Computed values

r2SCAN+U and HSE06 gives Cl₄CrNa₂ (P2₁/c, #14) an electronic dielectric constant of 2.76, a lattice contribution to the static dielectric constant of 4.25, a refractive index (RI) of 1.66, a birefringence Δn of 0.053, a sub-bandgap reflectance of 0.062 and an optical polarizability of 13.9 Å³ per formula unit.
r2SCAN gives F₂HNa (Pnnm, #58) an electronic dielectric constant of 1.74, a lattice contribution to the static dielectric constant of 3.31, a refractive index (RI) of 1.32, a birefringence Δn of 0.051, a sub-bandgap reflectance of 0.019 and an optical polarizability of 2.06 Å³ per formula unit. In the lab, F2HNa (R-3m) shows a refractive index of 1.33 (single crystal, at 589 nm, along c).
r2SCAN gives O₈Sr₃Ta₂ (C2/c, #15) an electronic dielectric constant of 3.51, a lattice contribution to the static dielectric constant of 7.04, a refractive index (RI) of 1.87, a birefringence Δn of 0.051, a sub-bandgap reflectance of 0.093 and an optical polarizability of 21.6 Å³ per formula unit.
r2SCAN and r2SCAN+rVV10 predicts that Ge₄Se₉ (Pca2₁, #29) has an electronic dielectric constant of 6.10, a lattice contribution to the static dielectric constant of 2.01, a refractive index (RI) of 2.47, a birefringence Δn of 0.468, a sub-bandgap reflectance of 0.179 and an optical polarizability of 57.0 Å³ per formula unit.
r2SCAN predicts that SnV4O12 (C2) has an electronic dielectric constant of 3.78, a lattice contribution to the static dielectric constant of 4.51, a refractive index (RI) of 1.94, a birefringence Δn of 0.226, a sub-bandgap reflectance of 0.103 and an optical polarizability of 28.8 Å³ per formula unit.
HSE06 gives AgLaO₈W₂ (P1̄, #2) an electronic dielectric constant of 4.21, a refractive index (RI) of 2.05, a birefringence Δn of 0.153, a sub-bandgap reflectance of 0.119 and an optical polarizability of 20.5 Å³ per formula unit.
HSE06 predicts that CaGe₂HfO₇ (C2, #5) has an electronic dielectric constant of 3.20, a refractive index (RI) of 1.79, a birefringence Δn of 0.030, a sub-bandgap reflectance of 0.080 and an optical polarizability of 14.8 Å³ per formula unit.
HSE06 predicts that O₆ScV₂ (Cm, #8) has an electronic dielectric constant of 5.07, a refractive index (RI) of 2.25, a birefringence Δn of 0.258, a sub-bandgap reflectance of 0.148 and an optical polarizability of 13.9 Å³ per formula unit.
r2SCAN predicts that calciborite (B₂CaO₄) (Pccn, #56) has an electronic dielectric constant of 2.76, a lattice contribution to the static dielectric constant of 4.41, a refractive index (RI) of 1.66, a birefringence Δn of 0.084, a sub-bandgap reflectance of 0.062 and an optical polarizability of 6.39 Å³ per formula unit.
HSE06 predicts that Ga2GeS4 (Cccm) has an electronic dielectric constant of 8.03, a refractive index (RI) of 2.83, a birefringence Δn of 0.104, a sub-bandgap reflectance of 0.229 and an optical polarizability of 24.7 Å³ per formula unit.
HSE06 predicts that Eu₆H₂₆Mg₇ (C2/m, #12) has an electronic dielectric constant of 4.69, a refractive index (RI) of 2.17, a birefringence Δn of 0.028, a sub-bandgap reflectance of 0.136 and an optical polarizability of 58.2 Å³ per formula unit.
HSE06 gives MgInGaSe4 (I-4) an electronic dielectric constant of 5.87, a refractive index (RI) of 2.42, a birefringence Δn of 0.041, a sub-bandgap reflectance of 0.173 and an optical polarizability of 27.3 Å³ per formula unit.
r2SCAN+U and HSE06 gives CaCoF₆Sr (P3̄1c, #163) an electronic dielectric constant of 2.05, a lattice contribution to the static dielectric constant of 6.00, a refractive index (RI) of 1.43, a birefringence Δn of 0.029, a sub-bandgap reflectance of 0.031 and an optical polarizability of 8.65 Å³ per formula unit.
HSE06 gives Ag₄O₅Te (I4/m, #87) an electronic dielectric constant of 5.94, a refractive index (RI) of 2.44, a birefringence Δn of 0.089, a sub-bandgap reflectance of 0.175 and an optical polarizability of 20.4 Å³ per formula unit.
HSE06 gives Y5AgS8 (I-4) an electronic dielectric constant of 7.15, a refractive index (RI) of 2.67, a birefringence Δn of 0.012, a sub-bandgap reflectance of 0.208 and an optical polarizability of 46.7 Å³ per formula unit.
r2SCAN and r2SCAN+rVV10 gives CdClHO (P6₃mc, #186) an electronic dielectric constant of 3.40, a lattice contribution to the static dielectric constant of 4.35, a refractive index (RI) of 1.84, a birefringence Δn of 0.061, a sub-bandgap reflectance of 0.088 and an optical polarizability of 6.24 Å³ per formula unit.